Calculated properties

Compound & Space group & Case & Method & Result \\
\hline
LiAlW2O8 & P2 & -2.25% biaxial strain in the (100) plane & PBE & largest O–ligand distance in the first coordination shell 2.064 Å; out-of-plane strain normal to (100) 1.668 % \\
W$_{2}$MoS$_{3}$Se$_{3}$ & - & sheet, uniaxially strained in-plane by +2.4%, normal to a shortest lattice vector & PBEsol & computed minimum direct band gap 1.627 eV \\